| Formula | Symmetry | System | Theory | Remark | Formation energy [eV] |
|---|---|---|---|---|---|
| Zr2Ti3 | Cm | neutral Zr antisite on the Ti site (Zr_Ti) (site 4 of 6), 30-atom cell, Ti-rich | r2SCAN+rVV10 | doubtful: it includes the strain energy of another functional's geometry | 0.05 |